[transition-state theory on r²SCAN+rVV10] amorphous SiO2 with 4.1×10¹⁴ OH/cm², tetrakis(dimethylamido)hafnium adsorbed on a full inhibitor layer of CF3COOH (bound by CF3COOH + OH* → C2O2F3* + H2O; 3.4 per nm²), 1.45 nm² cell, gas at 10 Pa (remark: not checked against measurements; one patch of a glass that a learned potential made; the slab has a lower form; with estimated vibrations): log10(equilibrium coverage) of the molecularly adsorbed species at 250 °C, as a fraction of sites and with reactions neglected = -12.9